First-principles data

| Formula | Space group | System | Functional | Remark | Result |
|---|---|---|---|---|---|
| tetragonal gallium aluminum antimonide GaAlSb2 | #115 | Cl replacing Sb (Cl_Sb), ordered alloy | r2SCAN+rVV10 | - | distance from the Cl atom to its nearest neighbour, Al (charge 0) 2.36 Å; displacement of the Cl atom from the lattice site (charge 0) 1.17 Å; distance from the Cl atom to its nearest neighbour, Al (charge -1) 2.35 Å; displacement of the Cl atom from the lattice site (charge -1) 1.27 Å |
| Hf-on-Ga substitutional defect near the amorphous HfO2/amorphous InGa3Zn2O8 heterointerface | - | interface 1, depth 1.3 Å into a-InGa3Zn2O8, 5 oxygen neighbors | r2SCAN meta-GGA | one site in one model; shallow levels aren't counted; includes a wider rearrangement of the stack | stable charge across the gap of amorphous InGa3Zn2O8 1 e |
| interstitial F near the interface of HfO2/SiO2 on Si(001) (model 2) | - | 0.2 Å into the amorphous SiO2 from interface 3, the second interface of SiO2 with HfO2, bonded to 1 Hf at charge -1 | HISS | one site in one model; shallow levels aren't counted | stable charge across the gap of Si -1 e |
| the reaction MoH2(EtCp)2* + O* → MoH2(EtCp)* + cyclo[C(CH2CH3)(O)CHCHCHCH]* on Mo(110) | - | - | harmonic transition-state theory on rev-vdW-DF2 | this method missed its lab check on barriers; an adsorbate's ring lies on the surface, and has nearly left its metal; the saddle is only one stage's, and another may be higher; the barrier may be too low, as DFT didn't follow the whole path; DFT didn't follow the whole path | log10 of the forward rate constant in s⁻¹ (200 °C, per site at unit coverages) -8.8; log10 of the forward rate constant in s⁻¹ (300 °C, per site at unit coverages) -5.1; log10 of the forward rate constant in s⁻¹ (400 °C, per site at unit coverages) -2.5 |
| amorphous In-Zn oxide (In:Zn = 2:1) | - | O atom (bonded to 3 In and 1 Zn; 2.67 Å from the defect) at an O vacancy holding two H (charge +2; as one H on metal and a hydroxyl; the missing O was bonded to 4 In; nearest metals In at 1.9 Å, In at 2.0 Å, In at 2.4 Å, In at 2.6 Å and In at 3.3 Å) | r2SCAN meta-GGA | such values missed their lab check; a learned potential made the glass; includes a lasting rearrangement of the glass; the sign means little, as η is near 1 | quadrupole coupling C_Q of ¹⁷O 2.42 MHz; field-gradient asymmetry η 0.98 |
| (0001) surface of β-Si3N4 covered with NH2 (6.0 nm⁻²) and NH (6.0 nm⁻²) | - | reaction Ga-N-H* + SiH2I2 → Ga-N-SiH2I* + HI (next cycle's ligand exchange; following N-H* + GaMe3 → N-GaMe2* + CH4 and then N-GaMe2* + NH3 → N-GaMe(NH2)* + CH4 and then N-GaMe(NH2)* + NH3 → N-Ga(NH2)2* + CH4; the grafted Ga is bonded to one N and one NH2 of the surface), in-plane supercell area of 1.50 nm² | rev-vdW-DF2//r2SCAN+rVV10 | not checked against measurements | adsorption energy before reaction (negative if bound) -1.56 eV; reaction energy (from the separated reactants to the separated products) -0.15 eV; reaction energy (from the separated reactants to the separated products, at the best site found) -0.31 eV; reaction energy (from the separated reactants to the adsorbed products, before desorption) -1.52 eV; desorption energy of the gaseous product 1.37 eV |
| loss of H⁺ from [Mg(C5H7O2)(H2O)4]⁺ to give [Mg(C5H7O2)(OH)(H2O)3] in water | - | ligand, in any protonation state: acetylacetonate | LC-ωPBE-D3(BJ)/SMD//B3LYP-D4 with no outer waters and a literature proton hydration energy | the same calculation in ωB97M-V/SMD missed its lab check; the method's mean absolute error on like measurements is 4.1 log units | pKa at 25 °C 15.4 |
| cubic barium zirconium oxide BaZrO3 | #221 | (110)-oriented surface, cubic perovskite structure, 17.8 Å slab, relaxed in the 1×1 cell, a cut that shares one atomic plane's atoms between the two sides, with O outermost on both sides, for the outermost O atom | r2SCAN meta-GGA | - | outward displacement from the bulk site -0.46 Å; lateral displacement from the bulk site 0.29 Å; Bader charge -1.32 e; shortest O-Zr distance 1.92 Å |
| m-HfO2 | - | Y–C defect pair (Y_Hf–C_O), charge 0, spin 1/2, on the O site with 3 Hf at a mean 2.08 Å, about C1 symmetry, nucleus: C with 1 O at 1.47 Å, 2 Hf at 2.14 to 2.23 Å and 1 Y at 2.83 Å, part of the defect and with the most spin | DD-PBE0 on HSE06 geometries | - | isotropic ¹³C hyperfine coupling a 76.9 MHz; axial ¹³C hyperfine coupling b (A∥ = a + 2b) 64.4 MHz; net spin on the atom (in its Voronoi cell) 0.718 electrons |
| the gas-phase dissociation PtCpMe3⁻ (rearranged) → PtCpMe2⁻ + CH3 | - | - | ωB97M-V//ωB97X-D3(BJ) | not checked against measurements | dissociation energy at 0 K 0.91 eV |
| gas-phase dissociative electron attachment e⁻ + AsH(NEtMe)2 → AsH(NEtMe)⁻ + NEtMe | - | - | B2GP-PLYP-D3(BJ)//ωB97X-D3(BJ) | not checked against measurements | thermochemical threshold energy at 0 K 1.42 eV |
| Si3N4/Si(111) stack | - | Si atom (bonded to 2 N at 1.76 to 1.79 Å and 2 Si at 2.32 to 2.52 Å; 1.1 Å from the defect's centre; 2.4 Å into the amorphous Si3N4 from the interface) at an N vacancy (charge -1; 2.2 Å into the amorphous Si3N4 from the interface) in a stack | r2SCAN ΔSCF on HSE06 geometries | atoms' shifts narrowly missed their lab check; one small model of the interface; the frozen core made Si's shifts 12% too large in test molecules; includes this model's interface dipole | core-level Si 2p binding-energy shift (relative to the mean line inside the Si without the defect) 1.23 eV |
| gas-phase ligand exchange NbH3Cp2 + AlCl3 → NbH3CpCl + AlCpCl2 | - | - | ωB97X-D3(BJ) | - | reaction entropy at 298 K and 1 bar 48.3 J/(mol K); zero-point contribution to the reaction enthalpy -4.4 kJ/mol |
| ZrN | Fm-3m | under a constant hydrostatic tension of 2 GPa, in shear on (110) along [1-10], other stresses relaxed, stress and strain counted from the hydrostatic state | DFT (PBEsol) | - | true shear stress (at 1.4% shear strain) 3.05 GPa; true shear stress (at 3.5% shear strain) 7.66 GPa; true shear stress (at 7% shear strain) 15.1 GPa; true shear stress (at 10.5% shear strain) 21.4 GPa |
| bare Ru(0001) | - | band of the in-plane vibration of H bonded to three Ru (mixed with the bend of CH bonded to two C and Ru; the lower in wavenumber of 2 such; 2 modes per cell) at the reacting site before the step C5H5* + H* → CpH (earlier: CpH dissociates at a bond to H), 1.0 nm² cell | rev-vdW-DF2 | not checked against measurements | infrared intensity (per cell, field normal to the surface) 0.0 km/mol |
| Cl diffusion along the Σ13 (431)[-111] symmetric tilt grain boundary in fcc Cu | - | - | RPBE | the same calculation in r2SCAN missed its lab check; may depend on the cell's width | activation energy in the easiest direction minus the bulk's -0.14 eV; activation energy in the easiest direction minus the bulk's, plus the segregation energy -1.23 eV |